First-principles data

Crystal	Space group	Theory	Result
Ge₂TeSe₄S₂	No. 5	LDA	density of states within about 0.2 eV of the Fermi energy 0.130 states/eV per atom
Cu₃YCa₂	No. 123	MS-B86bl	E_f -0.07 eV/atom